Calculated properties

LDA predicts that C2H6Zn in P21/c has a computed band gap of 3.95 eV.
MACE-MPA-0 (machine-learned potential) predicts that Cd5MgS5Te in P3m1 has an energy of formation of -0.72 eV/atom.
LAK predicts that Zr3Ti3GaBi2 in P-62m (+2.4% biaxial strain in the (0001) plane) has a density of states within about 0.2 eV of the Fermi level of 0.368 states/eV per atom.
DD-RSH-CAM gives InNbO4 in P2/c a computed band gap of 5.83 eV.
AM05 predicts that HfZr2Ag in P4/mmm (under biaxial strain of +2% in the (110) plane, other dimensions fixed) has a density of states within about 0.2 eV of the Fermi level of 0.891 states/eV per atom and a mean Fermi velocity of 2.616 10⁵ m/s.
r2SCAN gives Ir7Sn in Fm-3m (+2.4% axial strain along [110] at fixed cross-section) a computed band gap of 0.00 eV.
r2SCAN gives Mg2Cd2ZnSe5 in Imm2 an onset of strong absorption (10 per μm) of 3.279 eV, a reflectance at 589 nm of 20.34 %, a refractive index at 589 nm of 2.642, an extinction coefficient at 589 nm of 0.053, a refractive index at 193 nm of 2.103 and an extinction coefficient at 193 nm of 1.709.
PBEsol predicts that BeSnPBi in Cc has an energy of formation of 0.01 eV/atom.
rVV10 gives C5H12Se4 in I-4 an elastic constant C11 of 20.17 GPa, an elastic constant C12 of 13.89 GPa, an elastic constant C13 of 7.62 GPa, an elastic constant C33 of 20.41 GPa and an elastic constant C44 of 0.07 GPa.
OFR2 gives WAu3 in Pmmn a density of states within about 0.2 eV of the Fermi level of 1.076 states/eV per atom.
GW (G0W0@r²SCAN) gives LiTaS3 in Pnma a computed band gap of 1.32 eV.
PBEsol predicts that HfTiMo2Si4 in Pmm2 (at 3 GPa) has a volume of 14.9 Å³/atom.
rev-vdW-DF2 predicts that Mn2CoS2O4 in Cm (-1.6% strain applied along the [010] axis) has a density of states within about 0.2 eV of the Fermi level of 0.371 states/eV per atom, a spin polarisation near the Fermi level of 70.53 % and a largest spin moment on one atom of 2.741 μB.
r²SCAN+D3(BJ) gives Ag2TeBr6 in R-3 (R3 order with 33% unlike pairs) a density of 5.579 g/cm³, a mean distance to the nearest neighbour of 2.826 Å, a lattice constant a of 7.212 Å and a lattice constant c of 32.62 Å.
PBEsol predicts that ZrCoNiZn in F222 (+1.5% biaxial strain parallel to (110)) (remark: doubtful: it relaxed to a cell whose proportions differ from the given one's by over 8%) has a volume of 13.5 Å³/atom.
MN15-L predicts that L12-ordered CoNi3 (remark: doubtful) has a net moment of 1.07 μB/atom. In experiments on Co0.25Ni0.75 (alloy, fcc, Fm-3m), the saturation moment per atom is 0.876 μB (298 K).